Computed values

the aqueous reaction HCl + SiH(SiH3)3 → SiHCl(SiH3)2 + SiH4, undissociated molecules at 1 mol/L in pure water, no explicit solvent by DLPNO-CCSD(T)/CBS//B3LYP-D4 plus ωB97M-V/SMD solvation (remark: checked against only a few measurements) => Gibbs free energy change for the reaction at 25 °C -71.3 kJ/mol
m-hafnium oxide, Fe interstitial, charge -1, spin 1/2, about C1 symmetry, nucleus: Hf with 7 O at 2.08 to 2.28 Å and 1 Fe at 2.74 Å, 2.74 Å from the atom with the most spin by r2SCAN on HSE06 geometries => Voronoi spin population of the atom -0.085 electrons
gas-phase dissociation TiEtCl3⁺ → TiCl3 + C2H5⁺ by ωB97M-V//ωB97X-D3(BJ) (remark: not checked against measurements; unsure, as CCSD(T) disagrees) => D(0 K) 0.66 eV
the reaction cyclo[C(CH2)CHCHCHCH]* → cyclo[C(CH)CHCHCHCH]* + H* on Si-terminated PtSi(011) (axes b < a < c) by r2SCAN+rVV10//rev-vdW-DF2 (remark: the same calculation in rev-vdW-DF2 missed its lab check) => forward activation barrier from the adsorbed reactant 2.15 eV, TS energy vs. gas-phase reactant -1.14 eV
α-Al2O3 (space group R-3c), P on O's site, charge 0, spin 1/2, about C2 symmetry, nucleus: Al with 6 O at 1.86 to 1.97 Å, 4.71 Å from the atom with the most spin, mean of 2 alike by r2SCAN on HSE06 geometries => ²⁷Al CQ 1.86 MHz, Voronoi spin population of the atom 0.005 electrons
reaction Co(acac)2* → Co(CH3C(O)CHC(CH2)O)(acac)* + H* on Co/Si-terminated CoSi(100), acac: acetylacetonate by harmonic transition-state theory on optB88-vdW//rev-vdW-DF2 (remark: the same calculation in rev-vdW-DF2 missed its lab check on barriers) => log₁₀ of the forward rate constant kf (s⁻¹) at 200 °C 4.9, log₁₀ of the forward rate constant kf (s⁻¹) at 300 °C 6.0, log₁₀ of the forward rate constant kf (s⁻¹) at 400 °C 6.8, log10 of the site-normalized backward rate constant in s⁻¹ at unit coverages, 300 °C 9.9, reactive sticking coefficient at 300 °C (log10) 0.0
amorphous Ta2O5 with 4.7 OH per nm², reaction O-H* + Ru(C6H6)(chd) → O-Ru(C6H6)(chd·H)* (Ru(C6H6)(chd) = (benzene)(1,3-cyclohexadiene)ruthenium), 1.27 nm² cell by rev-vdW-DF2//r2SCAN+rVV10 (remark: r2SCAN+rVV10 missed its lab check on barriers; a lower path may exist; one patch of a glass that a learned potential made; the slab has a lower form) => transition-state energy relative to the adsorbed state 0.63 eV, transition-state level, with the zero of energy at the separated reactants -0.44 eV
Pt(MeCp)Me3 adsorbed on Si(100)-(2×1), with one Cl on each dimer atom, coverage 0.85 per nm², intact by r2SCAN+rVV10 => Bader net charge on the adsorbed molecule or its fragments 0.02 e, adsorbate-induced shift of the vacuum level -0.07 eV